Computed values

With r²SCAN, we obtain for Pd4Sc3Y2Si6 (space group Immm) an average volume per atom of 17.6 Å³/atom.
Calculations on PtCo (space group C2/m) with r²SCAN yield a L* value of 85, a CIE a* of 0.00, a CIE b* of 4 and a C* (CIELAB color) of 4.